According to PBEsol, YMnSi (P4/nmm) has a ΔHf of -0.62 eV atom⁻¹.
At the PBEsol level, InScGaN3 (Imm2) shows a ΔHf of -0.64 eV atom⁻¹.